At the r2SCAN+D3(BJ)-ATM level, a sheet of ZrF4 (Ccce) (1 layer) shows an IP of 10.35 eV.

At the HSE06 level, the (110) surface of Ac2Cu2O5 (C2/m) (7.8 Å film) shows an IP of 4.11 eV.

According to r2SCAN, an InAlBSb3(0 1 0) slab (Cm) (6.2 Å film) has an IP of 4.92 eV.

According to LDA, a Ca2CdAs2(1 1 0) slab (Cmc2_1) (12.4 Å film) has an IP of 3.39 eV.

According to PBEsol, a CsPbTlCl6(11-20) slab (P312) (14.4 Å film) has an IP of 6.82 eV.

According to vdW-DF3-opt1, a SrCF(0 1 0) slab (C2/m) (8.1 Å film) has an IP of 4.83 eV.

At the r2SCAN+D3(BJ) level, an In2Ga2AsSb3(11-20) slab (P3m1) (6.6 Å film) shows an IP of 5.14 eV.

According to LDA, the (010) surface of baddeleyite-type TiO2 (P21/c) (4.9 Å film) has an IP of 7.01 eV. Experiment gives TiO2 (anatase, I41/amd) an ionisation energy of 7.3 eV (valence band maximum relative to vacuum).

At the r2SCAN+rVV10+SOC level, an isolated sheet of InSbTe3 (Pnma) (4 layers) shows an IP of 5.02 eV.

At the HSE06 level, a CdGa4Bi4S(0 1 0) slab (R3m) (6.6 Å film) shows an IP of 4.65 eV.

According to r2SCAN, the neutral point defect Sb(Te) (6-fold site) in a sheet of Bi2Sb2Se3Te3 (20-atom cell) has an IP of 5.35 eV.

According to HISS, an In4P3As(11-20) slab (P3m1) (6.3 Å film) has an IP of 6.04 eV.